## single Ru adatom on Ta(110) with Ag in a quarter of its top layer
r2SCAN+rVV10 results
remark: the added element's arrangement is assumed
distance to the nearest Ta atom (at the easiest hop's saddle): 2.26 Å
height above the clean surface's outermost atom (at the easiest hop's saddle): 1.72 Å
Bader charge (at the easiest hop's saddle): -0.66 e
magnitude of its Hirshfeld spin moment (at the easiest hop's saddle): 0.00 μB